Relaxed structures from a DFT study of an O vacancy near the interface of orthorhombic HfO2(100) on amorphous Al2O3

They can include metastable forms and reference structures, such as a clean host or a free molecule. Learned potentials proposed many of the starting structures, and made any amorphous part.

A periodic cell (Al54Hf50O180, charge -1, net moment 1 μB), relaxed in HSE06:
284
Lattice="11.2608 0 0 0.0512 11.2991 0 0 0 24.4026" pbc="T T T"
O 8.564 6.175 0.148
O 3.498 8.186 0.081
O 4.553 10.704 0.077
O 6.291 1.502 0.157
O 1.411 3.406 0.152
O 4.68 4.382 0.248
O 10.096 10.114 0.396
O 8.984 2.206 0.465
O 11.083 6.497 0.526
O 7.609 9.085 0.454
O 1.874 10.975 0.503
Hf 4.25 6.4 0.909
Hf 6.515 10.901 0.912
Hf 1.938 1.671 1.106
Hf 8.822 4.296 1.116
Hf 11.091 8.364 1.217
Hf 1.114 5.101 1.391
Hf 5.573 2.963 1.466
Hf 7.531 7.314 1.455
Hf 3.308 9.705 1.46
Hf 9.893 0.678 1.563
O 3.792 1.79 1.823
O 10.61 4.062 2.051
O 5.976 6.124 2.05
O 1.561 8.608 2.075
O 8.19 11.076 2.087
O 9.495 7.959 2.449
O 0.486 1.184 2.482
O 7.348 3.426 2.515
O 2.837 5.678 2.477
O 5.154 10.204 2.471
O 1.666 3.429 2.747
O 3.896 8.018 2.712
O 6.049 1.266 2.772
O 8.368 5.706 2.756
O 10.589 10.291 2.853
O 0.432 6.387 3.11
O 2.697 10.895 3.136
O 9.438 1.826 3.235
O 4.923 3.956 3.2
O 7.143 8.52 3.175
Hf 4.362 0.658 3.721
Hf 11.15 2.936 3.746
Hf 2.164 7.414 3.73
Hf 8.833 9.664 3.702
Hf 6.609 5.132 3.776
Hf 9.873 6.387 4.043
Hf 7.579 1.833 4.052
Hf 3.108 4.118 4.06
Hf 5.344 8.648 4.071
Hf 0.862 10.874 4.092
O 3.208 2.048 4.625
O 5.444 6.579 4.625
O 10.007 4.355 4.66
O 0.993 8.838 4.655
O 7.744 11.081 4.679
O 0.197 1.321 5.107
O 6.952 3.56 5.127
O 2.446 5.842 5.094
O 9.216 8.117 5.095
O 4.71 10.386 5.12
O 8.086 5.844 5.34
O 5.821 1.312 5.383
O 1.34 3.574 5.369
O 3.586 8.112 5.355
O 10.366 10.36 5.409
O 8.832 2.054 5.834
O 4.347 4.306 5.83
O 11.1 6.58 5.813
O 6.594 8.834 5.835
O 2.119 11.08 5.842
Hf 1.97 1.819 6.366
Hf 8.731 4.099 6.36
Hf 4.239 6.355 6.356
Hf 10.998 8.619 6.367
Hf 6.511 10.876 6.383
Hf 9.968 0.638 6.701
Hf 5.496 2.882 6.71
Hf 0.981 5.148 6.691
Hf 7.765 7.412 6.691
Hf 3.28 9.671 6.723
O 6.076 6.247 7.229
O 3.785 1.728 7.304
O 10.553 3.985 7.292
O 1.555 8.568 7.296
O 8.31 10.799 7.322
O 0.489 1.14 7.71
O 7.26 3.425 7.72
O 2.753 5.675 7.671
O 9.529 7.945 7.751
O 5.063 10.184 7.794
O 6.143 1.158 8.021
O 1.634 3.396 8.018
O 8.444 5.662 7.954
O 3.917 7.933 7.97
O 10.643 10.176 7.996
O 0.414 6.27 8.449
O 9.399 1.767 8.482
O 4.916 3.978 8.479
O 7.183 8.486 8.462
O 2.718 10.77 8.499
Hf 4.394 0.588 9.021
Hf 11.092 2.864 9.005
Hf 6.625 5.144 8.968
Hf 2.144 7.362 8.968
Hf 8.853 9.683 9.041
Hf 3.115 3.995 9.337
Hf 9.867 6.37 9.327
Hf 0.853 10.772 9.275
Hf 7.597 1.837 9.394
Hf 5.389 8.547 9.38
O 5.371 6.505 9.812
O 3.202 1.963 9.932
O 0.953 8.766 9.908
O 10.052 4.343 9.993
O 7.702 11.113 9.969
O 2.471 5.723 10.204
O 0.21 1.199 10.268
O 7.016 3.582 10.308
O 9.273 8.093 10.393
O 8.045 5.859 10.511
O 4.736 10.311 10.493
O 3.525 8.038 10.63
O 10.284 10.391 10.593
O 5.728 1.343 10.694
O 1.314 3.472 10.689
O 6.733 8.852 11.014
O 8.852 2.018 11.16
O 4.35 4.224 11.22
O 11.078 6.587 11.172
O 2.105 10.886 11.183
Hf 1.869 1.563 11.486
Hf 8.592 4.135 11.618
Hf 4.084 6.258 11.593
Hf 11.019 8.708 11.613
Hf 6.496 10.816 11.674
Hf 0.78 5.019 11.88
Hf 7.839 7.377 11.931
Hf 9.971 0.6 12.14
Hf 3.383 9.509 12.089
Hf 5.301 2.717 12.204
O 5.882 6.774 12.33
O 10.395 4.079 12.646
O 3.387 1.951 12.741
O 2.352 5.883 12.7
O 8.395 10.629 12.672
O 1.491 8.488 12.76
O 0.394 1.62 12.896
O 7.081 3.366 12.941
O 8.295 5.668 13.07
O 9.633 8.045 13.078
O 11.059 10.295 13.076
O 6.079 0.911 13.187
O 5.189 9.766 13.17
O 3.798 7.669 13.389
O 7.355 8.201 13.81
O 9.392 1.917 13.896
Al 10.918 2.937 13.931
O 1.349 3.848 13.884
Al 5.602 7.746 13.867
O 2.847 10.387 13.881
Al 2.093 7.12 14.009
Al 8.63 9.461 14.04
O 4.387 3.748 14.133
Al 2.858 2.863 14.169
Al 1.178 9.86 14.162
Al 7.883 2.68 14.336
O 0.293 6.323 14.417
Al 7.648 5.673 14.709
Al 10.115 7.306 14.681
Al 6.343 0.307 14.809
O 5.9 6.027 14.779
Al 4.175 9.889 14.993
Al 4.439 5.129 15.183
O 7.724 10.487 15.223
O 2.728 5.781 15.329
O 1.558 8.373 15.259
O 9.976 8.996 15.349
O 8.067 4.084 15.403
Al 0.941 4.928 15.377
O 6.957 1.778 15.478
O 2.284 2.084 15.533
O 5.217 8.458 15.466
O 10.755 3.813 15.578
O 0.747 10.919 15.6
O 8.872 6.553 15.693
O 5.024 11.258 15.794
Al 1.613 0.879 16.495
O 3.187 9.894 16.508
Al 10.935 9.912 16.543
Al 9.328 3.907 16.667
O 4.392 4.852 16.935
Al 2.157 8.598 16.926
Al 8.135 10.226 16.916
Al 6.056 8.07 16.976
Al 7.276 1.938 17.177
O 1.115 5.227 17.195
O 9.017 2.262 17.315
O 7.79 8.553 17.278
O 6.604 6.39 17.411
O 9.728 10.814 17.399
Al 2.874 5.641 17.457
Al 4.3 10.924 17.483
Al 8.499 6.821 17.595
O 7.202 0.24 17.723
O 0.413 1.335 17.734
O 3.051 7.357 17.742
O 2.775 0.656 17.832
O 0.665 9.128 17.781
O 6.385 3.169 17.886
Al 5.88 4.805 17.896
O 5.293 9.338 17.898
O 8.957 5.044 17.967
O 10.218 7.148 18.234
Al 10.018 1.103 18.296
Al 0.153 5.848 18.563
O 5.002 0.149 19.062
Al 1.602 1.114 19.134
O 3.054 5.339 19.269
Al 11.217 8.315 19.285
O 1.153 7.002 19.443
Al 6.883 0.047 19.453
Al 4.97 9.214 19.602
O 1.645 2.872 19.684
O 5.763 4.88 19.656
Al 2.994 7.244 19.734
O 10.158 2.166 19.771
O 10.771 4.775 19.799
O 7.869 6.753 19.782
O 3.175 9.197 19.807
O 8.818 0.201 19.882
O 4.925 7.456 19.852
O 0.487 11.162 19.922
Al 8.959 5.154 19.992
Al 3.04 3.869 20.198
O 9.69 8.854 20.184
O 6.81 1.584 20.294
O 4.406 2.773 20.266
O 8.042 3.705 20.312
O 6.49 9.883 20.338
Al 4.38 1.026 20.445
Al 0.082 3.244 20.405
Al 6.221 3.305 20.424
Al 6.193 6.394 20.353
O 2.687 0.579 20.486
Al 8.574 1.995 20.609
Al 2.007 10.233 20.705
Al 10.219 10.53 20.665
O 0.74 8.958 20.926
Al 8.752 7.667 21.232
O 9.226 5.981 21.615
O 2.898 7.197 21.72
O 4.962 0.206 21.915
O 2.525 4.297 21.89
O 0.249 2.795 22.105
O 6.204 6.066 22.091
Al 6.289 10.115 22.094
O 6.151 3.299 22.249
O 7.533 8.504 22.253
O 8.758 2.06 22.368
O 0.425 6.359 22.421
Al 0.231 8.114 22.377
O 2.686 10.114 22.393
O 10.261 10.578 22.405
O 5.134 8.8 22.467
Al 2.095 5.898 22.607
Al 3.435 8.536 22.771
Al 1.827 2.991 22.896
O 9.79 8.028 22.897
Al 3.644 0.121 23.116
Al 6.205 7.517 23.192
O 7.427 10.862 23.241
Al 5.877 4.729 23.306
Al 10.009 6.022 23.302
O 2.789 1.626 23.377
Al 7.322 2.386 23.399
Al 10.186 2.507 23.403
Al 8.788 9.585 23.457
O 10.008 4.258 23.769
O 0.809 8.927 23.792
Al 0.292 10.684 23.785
O 11.169 1.145 24.209
O 2.406 5.817 24.314
O 7.108 3.925 24.376

A periodic cell (Al54Hf50O180, charge -2), relaxed in HSE06:
284
Lattice="11.2608 0 0 0.0512 11.2991 0 0 0 24.4026" pbc="T T T"
O 8.566 6.189 0.137
O 3.497 8.164 0.066
O 4.566 10.683 0.068
O 6.301 1.496 0.152
O 1.397 3.393 0.156
O 4.578 4.251 0.365
O 10.124 10.125 0.404
O 9.009 2.23 0.496
O 11.082 6.494 0.527
O 7.718 9.124 0.507
O 1.886 10.97 0.498
Hf 4.287 6.331 0.818
Hf 6.538 10.886 0.892
Hf 1.947 1.664 1.104
Hf 8.802 4.305 1.102
Hf 11.09 8.36 1.207
Hf 1.118 5.097 1.4
Hf 7.505 7.325 1.414
Hf 3.32 9.678 1.45
Hf 5.578 2.94 1.481
Hf 9.899 0.685 1.565
O 3.79 1.735 1.847
O 5.965 6.099 2.034
O 10.599 4.071 2.055
O 1.556 8.595 2.067
O 8.192 11.105 2.106
O 0.495 1.182 2.48
O 7.364 3.422 2.531
O 2.841 5.669 2.493
O 9.533 7.958 2.483
O 5.16 10.2 2.468
O 1.671 3.419 2.745
O 8.363 5.716 2.746
O 3.89 8.035 2.73
O 6.055 1.254 2.795
O 10.587 10.304 2.864
O 0.439 6.365 3.123
O 2.696 10.865 3.142
O 4.937 3.93 3.241
O 7.144 8.511 3.17
O 9.452 1.821 3.254
Hf 4.355 0.648 3.711
Hf 11.148 2.942 3.738
Hf 2.172 7.403 3.717
Hf 8.831 9.66 3.687
Hf 6.609 5.13 3.76
Hf 7.584 1.829 4.049
Hf 9.867 6.393 4.029
Hf 3.112 4.122 4.051
Hf 5.344 8.646 4.062
Hf 0.866 10.87 4.09
O 3.204 2.04 4.63
O 5.443 6.574 4.625
O 10.005 4.353 4.665
O 0.994 8.831 4.657
O 7.752 11.073 4.692
O 0.203 1.321 5.11
O 6.958 3.562 5.137
O 2.449 5.843 5.106
O 9.213 8.123 5.105
O 4.713 10.381 5.126
O 8.088 5.848 5.338
O 5.826 1.309 5.394
O 1.34 3.578 5.369
O 3.589 8.108 5.365
O 10.376 10.36 5.418
O 8.834 2.053 5.845
O 4.339 4.302 5.846
O 11.095 6.579 5.819
O 6.593 8.83 5.842
O 2.121 11.077 5.85
Hf 1.974 1.82 6.356
Hf 8.732 4.102 6.352
Hf 4.243 6.352 6.352
Hf 11.002 8.617 6.36
Hf 6.515 10.873 6.378
Hf 9.975 0.637 6.696
Hf 5.502 2.883 6.704
Hf 0.984 5.15 6.684
Hf 7.771 7.413 6.685
Hf 3.286 9.668 6.718
O 6.079 6.246 7.233
O 3.787 1.727 7.309
O 10.555 3.986 7.296
O 1.557 8.568 7.302
O 8.313 10.8 7.33
O 0.492 1.141 7.714
O 7.263 3.425 7.728
O 2.754 5.676 7.678
O 9.531 7.946 7.758
O 5.066 10.183 7.8
O 6.147 1.159 8.027
O 1.638 3.396 8.017
O 8.447 5.663 7.955
O 3.92 7.933 7.977
O 10.646 10.176 8.001
O 9.403 1.766 8.489
O 4.92 3.978 8.486
O 0.416 6.27 8.453
O 7.186 8.485 8.468
O 2.721 10.768 8.506
Hf 4.394 0.591 9.016
Hf 11.093 2.867 9
Hf 6.626 5.146 8.965
Hf 2.145 7.365 8.966
Hf 8.855 9.684 9.039
Hf 3.116 4.001 9.329
Hf 9.867 6.374 9.323
Hf 0.855 10.774 9.272
Hf 7.598 1.842 9.39
Hf 5.39 8.55 9.377
O 5.371 6.507 9.815
O 3.206 1.967 9.935
O 0.954 8.768 9.913
O 10.054 4.345 9.997
O 7.705 11.116 9.974
O 2.471 5.724 10.207
O 0.211 1.199 10.272
O 7.016 3.584 10.312
O 9.274 8.095 10.397
O 8.045 5.861 10.512
O 4.738 10.313 10.498
O 3.525 8.041 10.634
O 10.284 10.392 10.597
O 5.729 1.345 10.694
O 1.314 3.473 10.686
O 6.734 8.855 11.019
O 8.853 2.021 11.165
O 4.35 4.227 11.225
O 11.077 6.59 11.175
O 2.108 10.889 11.188
Hf 1.872 1.566 11.483
Hf 8.593 4.138 11.617
Hf 4.085 6.261 11.592
Hf 11.018 8.71 11.614
Hf 6.498 10.819 11.672
Hf 0.78 5.021 11.874
Hf 7.84 7.379 11.932
Hf 9.974 0.603 12.136
Hf 3.385 9.511 12.09
Hf 5.302 2.719 12.199
O 5.882 6.779 12.331
O 10.396 4.083 12.647
O 3.388 1.952 12.743
O 2.348 5.889 12.697
O 8.396 10.633 12.678
O 1.49 8.492 12.763
O 0.397 1.624 12.896
O 7.081 3.365 12.941
O 8.291 5.67 13.072
O 9.632 8.048 13.083
O 11.061 10.299 13.077
O 6.076 0.911 13.185
O 5.189 9.767 13.177
O 3.797 7.67 13.39
O 7.354 8.205 13.811
O 9.395 1.919 13.895
Al 10.92 2.939 13.929
O 1.35 3.852 13.881
Al 5.601 7.751 13.867
O 2.846 10.39 13.882
Al 2.091 7.123 14.009
Al 8.63 9.463 14.044
O 4.384 3.749 14.135
Al 2.857 2.864 14.169
Al 1.177 9.862 14.164
Al 7.887 2.682 14.333
O 0.289 6.328 14.421
Al 7.648 5.678 14.716
Al 10.109 7.308 14.692
Al 6.343 0.305 14.807
O 5.897 6.028 14.777
Al 4.174 9.892 14.995
Al 4.434 5.134 15.179
O 7.72 10.485 15.229
O 2.724 5.786 15.32
O 1.557 8.377 15.26
O 8.071 4.085 15.399
Al 0.94 4.933 15.374
O 9.975 9.001 15.351
O 6.965 1.773 15.471
O 2.275 2.086 15.531
O 5.215 8.46 15.467
O 10.757 3.814 15.575
O 0.742 10.923 15.6
O 8.866 6.558 15.7
O 5.022 11.263 15.793
Al 1.603 0.884 16.498
O 3.185 9.897 16.507
Al 10.931 9.918 16.547
Al 9.329 3.909 16.666
O 4.381 4.85 16.929
Al 2.157 8.602 16.929
Al 8.129 10.228 16.925
Al 6.049 8.073 16.98
Al 7.279 1.94 17.171
O 1.115 5.226 17.189
O 9.018 2.263 17.314
O 7.781 8.557 17.286
O 6.592 6.391 17.404
O 9.722 10.815 17.405
Al 2.87 5.64 17.461
Al 4.295 10.928 17.486
Al 8.486 6.826 17.64
O 7.2 0.247 17.727
O 0.402 1.334 17.738
O 3.052 7.355 17.734
O 2.765 0.657 17.829
O 0.667 9.138 17.781
O 6.384 3.178 17.851
Al 5.871 4.806 17.886
O 5.288 9.347 17.897
O 8.964 5.042 17.965
O 10.226 7.154 18.22
Al 10.008 1.105 18.311
Al 0.152 5.851 18.556
O 5 0.168 19.056
Al 1.596 1.11 19.137
O 3.046 5.334 19.266
Al 11.215 8.319 19.284
O 1.154 7.007 19.43
Al 6.872 0.062 19.459
O 5.76 4.886 19.641
Al 4.97 9.208 19.604
O 1.636 2.865 19.681
O 7.903 6.764 19.718
Al 2.994 7.242 19.735
O 10.143 2.175 19.78
O 10.778 4.769 19.785
O 4.931 7.449 19.83
O 3.174 9.197 19.793
O 8.808 0.212 19.887
O 0.478 11.167 19.924
Al 8.968 5.155 19.989
O 4.396 2.773 20.25
Al 3.028 3.864 20.198
O 9.688 8.863 20.17
O 6.798 1.603 20.299
O 8.03 3.719 20.322
Al 6.225 6.404 20.323
O 6.487 9.887 20.326
Al 0.079 3.244 20.411
Al 6.203 3.329 20.443
O 2.685 0.573 20.481
Al 4.379 1.027 20.45
Al 8.56 2.009 20.624
Al 2.01 10.227 20.706
Al 10.21 10.531 20.669
O 0.735 8.959 20.921
Al 8.756 7.676 21.234
O 9.263 5.999 21.582
O 2.876 7.206 21.692
O 4.965 0.192 21.909
O 2.504 4.278 21.882
O 6.395 6.088 22.023
O 0.23 2.786 22.107
Al 6.306 10.076 22.095
O 6.076 3.337 22.252
O 7.565 8.55 22.253
O 8.712 2.082 22.388
O 0.449 6.343 22.425
Al 0.256 8.095 22.374
O 5.141 8.76 22.427
O 2.7 10.101 22.384
O 10.247 10.583 22.407
Al 2.131 5.887 22.612
Al 3.448 8.518 22.76
Al 1.811 2.98 22.902
O 9.812 8.02 22.892
Al 3.65 0.109 23.117
Al 6.181 7.45 23.189
Al 5.733 4.802 23.307
Al 10.016 6.028 23.294
O 7.412 10.851 23.254
O 2.785 1.615 23.368
Al 7.244 2.449 23.375
Al 10.163 2.51 23.416
Al 8.796 9.583 23.452
O 9.991 4.265 23.756
O 0.818 8.93 23.78
Al 0.299 10.684 23.787
O 11.168 1.144 24.2
O 2.382 5.803 24.324
O 7.05 3.953 24.384

A periodic cell (Al54Hf50O180, charge -2), relaxed in HSE06:
284
Lattice="11.2608 0 0 0.0512 11.2991 0 0 0 24.4026" pbc="T T T"
O 3.582 8.126 0.042
O 1.416 3.409 0.146
O 6.998 3.854 0.078
O 8.507 6.126 0.128
O 4.519 10.676 0.09
O 6.181 1.489 0.229
O 8.904 2.182 0.426
O 4.524 4.238 0.427
O 10.138 10.204 0.432
O 7.633 9.129 0.463
O 1.863 11.006 0.54
O 11.061 6.36 0.562
Hf 4.207 6.319 0.914
Hf 6.496 10.883 0.927
Hf 11.017 8.287 1.034
Hf 1.93 1.686 1.123
Hf 8.784 4.289 1.09
Hf 1.112 5.053 1.403
Hf 7.485 7.321 1.374
Hf 3.254 9.661 1.431
Hf 9.881 0.699 1.592
Hf 5.57 2.911 1.567
O 3.758 1.73 1.902
O 10.585 3.975 2.013
O 5.952 6.097 2.039
O 1.488 8.508 1.989
O 8.165 11.105 2.113
O 9.543 7.968 2.441
O 0.493 1.186 2.509
O 2.859 5.655 2.471
O 5.099 10.167 2.48
O 7.358 3.406 2.584
O 8.364 5.712 2.731
O 3.859 7.985 2.691
O 6.022 1.235 2.848
O 1.662 3.418 2.759
O 10.527 10.371 2.909
O 7.115 8.499 3.143
O 0.44 6.257 3.162
O 2.662 10.8 3.156
O 9.427 1.827 3.27
O 4.928 3.945 3.283
Hf 4.309 0.613 3.731
Hf 2.113 7.401 3.699
Hf 8.799 9.652 3.675
Hf 11.131 2.937 3.753
Hf 6.62 5.133 3.776
Hf 9.859 6.392 4.024
Hf 7.569 1.822 4.09
Hf 3.1 4.106 4.082
Hf 5.313 8.629 4.055
Hf 0.827 10.872 4.104
O 3.183 2.026 4.645
O 5.428 6.565 4.624
O 0.953 8.813 4.63
O 9.976 4.347 4.66
O 7.746 11.062 4.706
O 0.176 1.325 5.131
O 2.438 5.84 5.094
O 9.198 8.12 5.091
O 4.699 10.364 5.136
O 6.933 3.565 5.167
O 8.076 5.847 5.331
O 3.563 8.105 5.344
O 5.813 1.296 5.423
O 1.327 3.572 5.379
O 10.379 10.352 5.452
O 11.074 6.569 5.821
O 6.576 8.817 5.825
O 8.813 2.048 5.863
O 4.309 4.29 5.87
O 2.106 11.072 5.854
Hf 4.223 6.35 6.349
Hf 1.956 1.813 6.375
Hf 8.718 4.1 6.364
Hf 10.983 8.606 6.37
Hf 6.503 10.859 6.389
Hf 9.961 0.63 6.714
Hf 5.489 2.875 6.724
Hf 0.967 5.146 6.688
Hf 7.752 7.408 6.683
Hf 3.272 9.661 6.718
O 6.065 6.233 7.229
O 3.771 1.719 7.318
O 10.543 3.976 7.298
O 1.544 8.555 7.29
O 8.299 10.791 7.338
O 0.481 1.129 7.73
O 7.257 3.416 7.749
O 2.737 5.673 7.675
O 9.514 7.94 7.754
O 5.053 10.173 7.802
O 6.133 1.151 8.041
O 1.622 3.39 8.022
O 8.434 5.658 7.951
O 3.909 7.924 7.966
O 10.631 10.166 8.017
O 9.392 1.758 8.501
O 4.91 3.971 8.497
O 0.402 6.266 8.453
O 7.171 8.48 8.46
O 2.709 10.754 8.505
Hf 4.381 0.581 9.023
Hf 11.081 2.859 9.01
Hf 6.615 5.14 8.972
Hf 2.135 7.359 8.965
Hf 8.842 9.678 9.048
Hf 3.103 3.992 9.335
Hf 9.855 6.367 9.326
Hf 0.844 10.769 9.282
Hf 7.584 1.838 9.403
Hf 5.378 8.546 9.377
O 5.36 6.502 9.812
O 3.193 1.96 9.932
O 0.944 8.758 9.911
O 10.039 4.339 9.993
O 7.697 11.111 9.978
O 2.458 5.719 10.205
O 0.198 1.194 10.283
O 6.99 3.579 10.334
O 9.264 8.087 10.397
O 8.035 5.855 10.51
O 4.729 10.305 10.495
O 3.516 8.036 10.625
O 10.277 10.382 10.601
O 5.718 1.335 10.699
O 1.305 3.466 10.689
O 6.725 8.847 11.012
O 8.842 2.019 11.169
O 4.335 4.223 11.228
O 11.065 6.58 11.176
O 2.099 10.884 11.182
Hf 1.87 1.559 11.487
Hf 8.589 4.136 11.622
Hf 4.079 6.259 11.589
Hf 11.013 8.701 11.618
Hf 6.491 10.813 11.678
Hf 0.781 5.017 11.878
Hf 7.835 7.376 11.934
Hf 9.97 0.596 12.138
Hf 3.378 9.508 12.087
Hf 5.314 2.724 12.196
O 5.879 6.764 12.331
O 10.395 4.072 12.646
O 3.399 1.941 12.733
O 2.346 5.895 12.692
O 8.394 10.622 12.672
O 1.486 8.486 12.76
O 0.401 1.608 12.899
O 7.086 3.372 12.952
O 8.293 5.669 13.069
O 9.63 8.04 13.086
O 11.055 10.291 13.076
O 6.102 0.919 13.184
O 5.177 9.784 13.166
O 3.8 7.672 13.38
O 7.344 8.213 13.799
O 9.4 1.905 13.89
Al 10.931 2.925 13.922
O 1.365 3.846 13.856
Al 5.6 7.731 13.87
O 2.838 10.391 13.873
Al 2.095 7.122 14.01
Al 8.632 9.458 14.043
O 4.394 3.735 14.132
Al 2.866 2.851 14.16
Al 1.172 9.862 14.167
Al 7.897 2.674 14.334
O 0.294 6.317 14.423
Al 7.658 5.66 14.716
Al 10.117 7.304 14.696
Al 6.358 0.315 14.807
O 5.905 6.016 14.78
Al 4.178 9.903 14.979
Al 4.442 5.116 15.182
O 7.728 10.488 15.224
O 2.737 5.778 15.305
O 1.562 8.376 15.258
O 9.985 8.996 15.349
O 8.108 4.075 15.396
Al 0.961 4.918 15.363
O 6.968 1.783 15.48
O 2.266 2.079 15.517
O 5.209 8.46 15.456
O 10.791 3.785 15.56
O 0.737 10.919 15.599
O 8.856 6.565 15.688
O 5.021 11.282 15.77
Al 1.601 0.88 16.496
O 3.188 9.92 16.491
Al 10.94 9.904 16.558
Al 9.375 3.876 16.656
O 4.374 4.822 16.93
Al 2.171 8.617 16.922
Al 8.133 10.222 16.921
Al 6.043 8.078 16.974
Al 7.296 1.947 17.179
O 1.137 5.204 17.179
O 9.037 2.242 17.312
O 7.776 8.549 17.266
O 6.558 6.386 17.417
O 9.726 10.799 17.408
Al 2.877 5.641 17.458
Al 4.304 10.962 17.462
Al 8.533 6.821 17.625
O 7.21 0.249 17.717
O 0.409 1.323 17.745
O 3.065 7.359 17.706
O 2.776 0.677 17.822
O 0.702 9.162 17.792
O 6.42 3.203 17.857
Al 5.85 4.802 17.908
O 9.092 5.036 17.931
O 5.297 9.391 17.863
O 10.287 7.185 18.148
Al 10.018 1.08 18.328
Al 0.154 5.851 18.521
O 5.008 0.21 19.04
Al 1.609 1.113 19.139
O 3.092 5.345 19.259
Al 11.246 8.309 19.289
Al 6.885 0.079 19.448
O 1.182 6.993 19.414
O 7.999 6.752 19.511
Al 4.955 9.264 19.566
O 1.67 2.876 19.681
O 5.805 4.918 19.691
Al 3.011 7.257 19.715
O 4.923 7.493 19.73
O 10.165 2.204 19.759
O 10.83 4.8 19.815
O 3.171 9.219 19.781
O 8.841 0.217 19.881
O 0.49 11.174 19.944
Al 9.045 5.207 20.008
Al 6.283 6.515 20.13
O 6.855 1.649 20.24
Al 3.053 3.889 20.209
O 9.734 8.831 20.163
O 4.433 2.809 20.295
O 6.455 9.908 20.303
Al 0.111 3.254 20.402
O 8.087 3.788 20.379
O 2.708 0.59 20.483
Al 4.399 1.053 20.451
Al 6.256 3.355 20.497
Al 8.597 2.043 20.611
Al 2.015 10.242 20.718
Al 10.209 10.502 20.684
O 0.771 8.948 20.936
Al 8.501 7.707 21.109
O 9.353 6.187 21.549
O 6.88 6.839 21.702
O 2.982 7.214 21.7
O 5.035 0.24 21.907
O 2.503 4.319 21.887
O 0.259 2.793 22.1
O 7.976 9.087 22.085
Al 6.454 10.123 22.113
O 6.169 3.25 22.303
O 8.764 2.037 22.361
Al 0.183 8.19 22.413
O 2.788 10.13 22.368
O 10.373 10.569 22.426
O 0.456 6.439 22.457
O 5.28 8.79 22.51
Al 2.118 5.949 22.599
Al 3.543 8.568 22.737
Al 1.836 2.996 22.895
Al 3.72 0.148 23.102
Al 6.059 7.265 23.201
Al 10.002 6.068 23.304
O 2.808 1.629 23.373
Al 10.177 2.515 23.382
Al 5.651 4.544 23.436
O 9.908 8.038 23.375
O 7.42 11.046 23.383
Al 7.348 2.26 23.499
Al 8.859 9.691 23.502
O 9.941 4.26 23.714
O 0.923 8.999 23.771
Al 0.344 10.734 23.827
O 11.172 1.203 24.241
O 2.4 5.811 24.317
